According to HSE06 on r2SCAN+rVV10 geometries, Hf0.5Zr0.5O2 (polar orthorhombic, No. 29) doped with Y and Ta on 6.25% and 6.25% of the cation sites respectively (clamped to the polar phase's (001) plane at -2% biaxial strain, in its own lowest orientation, one quasi-random Hf14Zr14Y2Ta2O64 cell) (remark: not checked against measurements) has a calculated band gap (counting any defect levels) of 5.3 eV.
At the RPBE on r2SCAN geometries level, an Y substitutional on Hf (Y(Hf)) in hafnium diboride in P6/mmm (remark: not checked against measurements; may not be converged with the cell's size) shows a defect formation energy of dissolved Y, chemical potentials fixed by bulk Y and bulk Hf of 1.18 eV.
At the PBEsol ΔSCF on r2SCAN+rVV10 geometries level, a surface O atom (bonded to H and 2 Ga; donating an H bond to Cl; 0.9 Å above the adsorbate-free surface's top heavy atom) beside reacted HCl (split into Cl (on Ga) and H (on O)) on bare β-Ga2O3(010) (coverage 0.73 per nm²) (remark: its lab check passed, but had no case like this; the surface is metastable, as it has a lower form; other products may be lower) shows an O 1s core ionization energy (relative to the vacuum level of the surface with no adsorbate, calibrated using one experimental peak) of 538.06 eV and an O 1s CLS relative to the substrate component of 1.64 eV.
According to r2SCAN+rVV10, Ba4Hf3O10 (Ruddlesden-Popper) ((001) film at +2% biaxial strain, space group I4/mmm) (remark: not checked against measurements; functionals give different space groups) has an energy of the strained cell relative to the stress-free cell of 206.5 meV per formula unit and an in-plane stress (σ_xx + σ_yy)/2 (tensile positive) of 6.1 GPa.
According to r2SCAN + T-matrix, a Sn substitutional on Al (Sn(Al)) in alpha-alumina (charge +1) (remark: not checked against measurements; the defect's scattering is probably a little low; a charged defect's resonance can depend on the cell's size) has a lowest phonon resonance frequency (sharp or broad resonance) in the scattering phase shifts of 4.9 THz.
According to HSE06-D3(BJ)//r2SCAN+rVV10 with a CCSD(T) cluster correction, the etch step (*O)2SiF2 + HF(g) + NH3(g) → (*O)SiF3 + *OH + NH3(g) (HF breaking the Si-O back bond, with NH3 as the proton's relay; once the site has reacted with 2 HF) on bare α-quartz SiO2(0001), dangling bonds closed as Si–O–Si bridges (1.44 nm² cell) (remark: not checked against measurements; a better way to the gas may need less) has an energy required to desorb the volatile reaction product of 0.69 eV.
According to TASK, V_O + F near the interface of o-Hf0.5Zr0.5O2(100) on amorphous SiO2 (1.8 Å into the orthorhombic Hf0.5Zr0.5O2 from interface 1) (remark: one site in one model; the same calculation in HSE06 missed its lab check) has a position of the +1/0 level above the valence-band top of orthorhombic Hf0.5Zr0.5O2 of 4.86 eV.
At the LAK on r2SCAN geometries level, lead-doped InP (F-43m) with a dopant concentration of 3.1×10²⁰ atoms/cm³ (1.56% of the indium replaced) (periodic array of neutral dopants, at the undoped r2SCAN+rVV10 lattice, no spin-orbit coupling) (remark: not checked against measurements) shows a calculated bandgap of the undoped material of 1.599 eV and a calculated E_LUMO − E_HOMO of the doped cell over the sampled k-points of 0.157 eV.
According to RPBE on r2SCAN+rVV10 geometries, a shorted capacitor of wurtzite Al0.86B0.14N (0001) between Ti(0001) electrodes (8 cation planes thick, ordered alloy with zigzag chains of the rarer cation, hcp Ti strained to fit the film, single domain) (remark: not checked against measurements; an electrode reconstructed; an interface reacted) has an electric field in the film perpendicular to the interfaces (positive in the polarisation direction) of 0.0 MV/cm.
According to RPBE, diffusion of the interstitial N along the (112)[1-10] symmetric tilt grain boundary in θ-CuAl2 (remark: not checked against measurements; some host atoms leave their sites in the lowest form) has an energy change on moving the defect from bulk CuAl2 to the boundary (negative if energetically favourable) of -0.12 eV.
According to r2SCAN + transition-state theory with a kT/h prefactor, V_O defect in the interface region of a-La2O3 on a-HfO2 (2.3 Å into the amorphous HfO2 from interface 1, total charge +1, reaction: H in the O vacancy → the vacancy + H on a nearby anion) (remark: one path at one site in one model; not checked against measurements) has a log10 k_f (k_f in s⁻¹, ZPE-corrected) at 125 °C of -32.5, a log10 k_f (k_f in s⁻¹, ZPE-corrected) at 400 °C of -13.7, a log10(k_rev/s⁻¹) with zero-point energy correction at 125 °C of 11.0 and a log10(k_rev/s⁻¹) with zero-point energy correction at 400 °C of 12.0.
At the HSE level, a dangling bond on twofold Si-coordinated N with F added near the Si2N2O/Si(001) interface (3.2 Å into the amorphous Si2N2O from interface 2) (remark: one site in one model; the site was built around H, so may be tight; a lower structure may be missing; not checked against measurements) shows an energy change on passivation, with atoms exchanged with F2 molecules and the Fermi level at the centre of the silicon band gap (negative if energy is released) of -1.51 eV and a defect passivation energy with HF as the reactant and 1/2 H2 as the byproduct (Fermi energy at the center of the silicon bandgap, negative if exothermic) of 1.40 eV.